| crystal | space group | theory | result |
|---|---|---|---|
| Ta₂PdSe₄S₂ | C2/m | r²SCAN+rVV10 | quadrupole coupling size (S) 11.5 MHz; highest NQR line (S) 6.38 MHz |
| K₂BaZn₂Se₄ | C2/m | r²SCAN+rVV10 | quadrupole coupling size (Ba) 63.3 MHz; highest NQR line (Ba) 35.4 MHz; field gradient Vzz (Zn) -3.67 ×10²¹ V/m²; field gradient's asymmetry (Zn) 0.10; quadrupole coupling size (Zn) 10.8 MHz; highest NQR line (Zn) 3.24 MHz |
| CsRb2IrBr6 | Pmmn | r²SCAN+rVV10 | quadrupole coupling size (Rb) 8.37 MHz; highest NQR line (Rb) 4.38 MHz |
| CsReBr₆ | C2/c | r²SCAN+rVV10 | quadrupole coupling size (Re) 417 MHz; highest NQR line (Re) 118 MHz |
| Rb₃MnSc₂Se₆ | C2/m | r²SCAN+rVV10 | quadrupole coupling size (Sc) 10.2 MHz; highest NQR line (Sc) 2.18 MHz |
| C12H11BrN2O | P-1 | r²SCAN+rVV10 | quadrupole coupling size (Br) 532 MHz; highest NQR line (Br) 267 MHz |
| Co₂NiPt₉ | P4/mmm | DFT (r2SCAN) | quadrupole coupling size (Ni) 22.8 MHz; highest NQR line (Ni) 11.4 MHz |
| BiMgS2Br | C2/m | DFT (r2SCAN) | quadrupole coupling size (Br) 75.1 MHz; highest NQR line (Br) 37.9 MHz |
| Co₂NiIrAl₄ | R-3m | DFT (r2SCAN) | quadrupole coupling size (Ni) 6.19 MHz; highest NQR line (Ni) 3.19 MHz |
| Ba₆Ga₅N | R-3c | DFT (r2SCAN) | quadrupole coupling size (N) 0.515 MHz; highest NQR line (N) 0.386 MHz |
| KLiHgS2 | I-4m2 | DFT (r2SCAN) | quadrupole coupling size (Li) 0.044 MHz; highest NQR line (Li) 0.022 MHz; field gradient Vzz (S) -9.11 ×10²¹ V/m²; field gradient's asymmetry (S) 0.78; quadrupole coupling size (S) 15.3 MHz; highest NQR line (S) 8.38 MHz |
| Sc₈NiGa₃ | P6₃mc | DFT (r2SCAN) | quadrupole coupling size (Ga) 13.8 MHz; highest NQR line (Ga) 7.43 MHz |